{"formula": "bilayer of WSSe (Se-W-S from the bottom) on MoSSe (Se-Mo-S from the bottom) in AbA BaB stacking", "case": "stacking listed bottom to top, anions in uppercase, layers strained to a common in-plane lattice constant", "xc": "optB86b-vdW", "remark": "not checked against measurements; sensitive to the choice of valence shells", "vertical separation between the closest atomic planes of neighboring layers [Å]": 3.113}
{"formula": "Bernal-stacked bilayer BN in the parallel Ab Bc configuration", "case": "εxx = εyy = +1%, atomic planes listed from the bottom, A/B/C for anions and a/b/c for cations", "xc": "rev-vdW-DF2", "remark": "not checked against measurements; sensitive to the choice of valence shells", "vertical separation between the closest atomic planes of neighboring layers [Å]": 3.284}
{"formula": "anti-aligned SnS₂ bilayer in the AbC AcB registry", "case": "out-of-plane pressure of 2 GPa, stacking labeled bottom to top, anions in uppercase", "xc": "DFT-LDA", "remark": "not checked against measurements", "vertical separation between the closest atomic planes of neighboring layers [Å]": 2.539, "potential step (top vacuum minus bottom vacuum) [mV]": 52.2, "interlayer shear mode of rigid layers [cm^-1]": 31.3, "rigid-layer breathing mode frequency [cm^-1]": 49.0, "average electrostatic potential at the top-layer atoms relative to the bottom-layer atoms [mV]": 52.7}
{"formula": "MoSSe/WSe₂ heterobilayer with AbA BcB stacking (top layer S-Mo-Se from the bottom up)", "case": "stacking listed bottom to top, anions in uppercase, layers strained to a common in-plane lattice constant", "xc": "optB86b-vdW", "remark": "not checked against measurements; sensitive to the choice of valence shells", "vertical separation between the closest atomic planes of neighboring layers [Å]": 3.059}
{"formula": "bilayer of H-WSTe (S-W-Te from the bottom) on WSe2 in AbA BcB stacking", "case": "stacking listed bottom to top, anions in uppercase, layers strained to a common in-plane lattice constant", "xc": "optB86b-vdW", "remark": "not checked against measurements; sensitive to the choice of valence shells", "vertical separation between the closest atomic planes of neighboring layers [Å]": 3.049}
{"formula": "an antiparallel bilayer of SnSe2 in AbC AcB stacking", "case": "sites lettered from the bottom, anions in capitals", "xc": "r2SCAN+rVV10", "vertical separation between the closest atomic planes of neighboring layers [Å]": 3.107, "interlayer shear mode of rigid layers [cm^-1]": 16.1, "rigid-layer breathing mode frequency [cm^-1]": 26.0}
{"formula": "bilayer of α-In2Se3-type Ga2Se3 (fourfold side down) in AbBcA CbBaC stacking", "case": "stacking listed bottom to top, anions in uppercase", "xc": "r2SCAN+rVV10", "vertical separation between the closest atomic planes of neighboring layers [Å]": 3.278, "interlayer shear mode of rigid layers [cm^-1]": 11.9, "rigid-layer breathing mode frequency [cm^-1]": 21.7}
{"formula": "a bilayer of H-MoSTe (S-Mo-Te from the bottom) on MoSe2 in AbA BcB stacking", "case": "sites lettered from the bottom, anions in capitals, strained to a common lattice", "xc": "rev-vdW-DF2", "remark": "not checked against measurements; sensitive to the choice of valence shells", "vertical separation between the closest atomic planes of neighboring layers [Å]": 2.995}
{"formula": "a parallel bilayer of H-MoTe2 in AbA BcB stacking", "case": "at -4% biaxial strain, sites lettered from the bottom, anions in capitals", "xc": "optB86b-vdW", "remark": "not checked against measurements; sensitive to the choice of valence shells", "vertical separation between the closest atomic planes of neighboring layers [Å]": 3.540}
{"formula": "anti-aligned HfS₂ bilayer in the AbC AcB registry", "case": "out-of-plane pressure of 4 GPa, stacking labeled bottom to top, anions in uppercase", "xc": "rev-vdW-DF2", "remark": "not checked against measurements; sensitive to the choice of valence shells", "vertical separation between the closest atomic planes of neighboring layers [Å]": 2.666}
{"formula": "a bilayer of WSSe (S-W-Se from the bottom) in AbA BcB stacking", "case": "sites lettered from the bottom, anions in capitals", "xc": "r2SCAN+rVV10", "vertical separation between the closest atomic planes of neighboring layers [Å]": 3.189, "interlayer shear mode of rigid layers [cm^-1]": 15.8, "rigid-layer breathing mode frequency [cm^-1]": 26.6}
{"formula": "bilayer α-In₂Se₃ with AbBcA BaCcB stacking (tetrahedral sides facing away from each other)", "case": "εxx = εyy = -4%, atomic planes listed from the bottom, A/B/C for anions and a/b/c for cations", "xc": "rev-vdW-DF2", "remark": "not checked against measurements; a layer's own planes slip at some shifts, so it may keep its form only by symmetry; sensitive to the choice of valence shells", "vertical separation between the closest atomic planes of neighboring layers [Å]": 3.022}